First-principles data

Crystal  Method  Remark  Calculated gap without tail states [eV]
S61.6Ge24Te14.4 glass  HSE06 hybrid DFT  a learned potential made the glass  2.501
Te67.2Si20Se12.8 glass  HSE06 hybrid DFT  a learned potential made the glass  1.638
amorphous Ga10Ge5Sb5Te80  r2SCAN+D3  a learned potential made the glass  0.908
Se51Ge29Si20 glass  HSE06 hybrid DFT  a learned potential made the glass  2.043
amorphous As45Ge14S23.4Te17.6  HSE06 hybrid DFT  a learned potential made the glass  1.786
Sb0.25Te0.75 glass  HSE06 hybrid DFT  a learned potential made the glass  1.089
Se47As39Si8Ge6 glass  r2SCAN+D3  a learned potential made the glass  1.710
amorphous Ge19Si12Te35.2Se33.8  HSE06 hybrid DFT  a learned potential made the glass  1.701
Se52As48 glass  HSE06 hybrid DFT  a learned potential made the glass  2.075
S40.9Te20.1Ge20Si19 glass  HSE06 hybrid DFT  a learned potential made the glass  2.218
Se62Ge38 glass  HSE06 hybrid DFT  a learned potential made the glass  2.070
Te65As15Ge10Sb10 glass  HSE06 hybrid DFT  a learned potential made the glass  1.298